Simulation summary

| Compound | Symmetry | Functional | Result |
|---|---|---|---|
| rhombohedral intermetallic Sr2CaAl9 | No. 166 | r²SCAN | shear modulus μ 35.3 GPa; Young's modulus 88.2 GPa; Poisson coefficient 0.25; mass per unit volume 2.95 g/cm3; bulk modulus −V(∂P/∂V) 58.3 GPa; universal anisotropy factor AU 0.13 |
| AuGe | Fddd | r²SCAN | ⟨q_Bader⟩(Au) -0.51 e; ⟨q_Bader⟩(Ge) 0.51 e |